First-principles data

## K₄InBr₅ in I4/m
r2SCAN+D3(BJ) results
electron effective mass: 0.54 electron masses

## In₈P₇As in Pmmm
LDA results
density of states within about 0.4 eV of the Fermi level: 0.501 states/eV per atom

## Ca₄AsBiO in I4mm, O-site H (H_O), 1/5 substitution
r2SCAN results
lattice constant a: 4.610 Å
lattice constant c: 16.44 Å
mean distance from the doped site to its 5 nearest neighbours: 2.351 Å
change in volume per atom: 0.436 %

## NbPtAu in Cmcm, (010) face, thickness t = 14.9 Å
r2SCAN results
density of states within about 0.2 eV of the Fermi level: 0.627 states/eV per atom